- amorphous InGaZnO4, O atom (bonded to 1 In and 2 Ga; 2.91 Å from the defect) at an O vacancy (charge +2; the missing O was bonded to 2 In and 1 Ga; nearest metals In at 2.3 Å, Ga at 2.9 Å, In at 3.0 Å, Ga at 3.7 Å and Ga at 3.8 Å): LAK on r²SCAN geometries (remark: such values missed their lab check; a learned potential made the glass) ¹⁷O NMR quadrupolar coupling parameter C_Q 5.69 MHz